First-principles data

compound	space group	method	remark	energy of formation [eV per atom]
rhombohedral BaCaBiPO6	R3	HSE06	-	-2.16
cubic Ca3SnSe4	Pm-3m	r²SCAN	-	-1.83
orthorhombic ordered Sr2Zn0.5Cd0.5	Cmmm	vdW-DF3-opt1	-	-0.21
monoclinic Rb2ThPbS4	P2/m	r²SCAN+SOC	-	-1.63
orthorhombic Ti2W2CN3	Pmm2	PBEsol	-	-0.76
trigonal Na6OSe2	P-3m1	r²SCAN	-	-1.25
monoclinic LiSePS	Pm	r²SCAN	-	-0.67
rhombohedral Ir3S8	R-3	LDA	doubtful: it includes the strain energy of another functional's geometry	-0.57
tetragonal OsGaAl	I4mm	PET-OMat-S (machine-learned potential)	-	-0.36
Ba2HfZrP4	P2/m	HSE06	-	-1.29
rhombohedral CsNa2Bi	R-3m	PET-MAD-S 1.6 (machine-learned potential)	-	-0.49
ScAuGe	F-43m	MS2	-	-0.76
orthorhombic Hf2AgNi	Amm2	LDA	-	-0.16
orthorhombic WPdPt	Cmcm	r²SCAN	-	-0.22
monoclinic BaW2Se6	C2/m	OFR2	-	-0.69
tetragonal Ni3ZnAl2	P4/mmm	MACE-MPA-0 (machine-learned potential)	-	-0.53
monoclinic K2ThSnS4	P2/m	PET-MAD-S 1.6+D3(BJ) (machine-learned potential)	-	-1.68
tetragonal Mg8Cu2AlZn	P422	optB86b-vdW	doubtful: it includes the strain energy of another functional's geometry	-0.07
CdAlBiSe	R3m	r²SCAN	-	-0.41
hexagonal LaSH	P-6m2	SCAN	-	-1.83
trigonal Cu3Rh4Ge2	P-3m1	MS0	doubtful: it includes the strain energy of another functional's geometry	-0.31
orthorhombic Rb2PdSSe	Imm2	LDA	-	-0.98
monoclinic LiO2Cl	C2/c	LDA	doubtful: it includes the strain energy of another functional's geometry	-1.01
tetragonal BeCu2Br4	I-42m	LDA	doubtful: it includes the strain energy of another functional's geometry	-0.80